1. Ga4SbAs3 (P-43m): a fit to the RPA's screening (on r2SCAN's bands) inverse screening length μ 1.18 Å⁻¹
2. Mg2TiO3 (P31m, No. 157), (11-23) facet: DFT (r2SCAN) E_surf 1.2 J m⁻²
3. Tl2SrPbSi2Te6 (P-31c, No. 163): r2SCAN+rVV10 rigidity modulus 10 GPa, Young's modulus 27 GPa
4. ThAu2 (P6/mmm, No. 191): isotropic Eliashberg theory in r2SCAN r2SCAN-based critical temperature within the isotropic Migdal–Eliashberg formalism 0.0 K
5. SrGa2As2O (P6_3mc, No. 186): r2SCANh atomic volume 21 Å^3/atom
6. TiSi39C40 (Cm, No. 8), wavelength: 355, thickness: 2000, diameter: 80, bias: 5, gap: HSE06, bands: semilocal: AMSET (on r2SCAN's bands) photodiode electron mobility μn 2205.5 cm² V⁻¹ s⁻¹, μh (photodiode) 233.2 cm² V⁻¹ s⁻¹
7. Mg2MoB6 (P6/mmm, No. 191): DFT (r2SCAN) magnetic moment 0.0 μB per atom
8. B22P3Se4 (P-3m1): r2SCAN with the gap of HSE06, with independent particles largest principal static electronic refractive index n(0) 2.63, single-oscillator energy E0 7.4 eV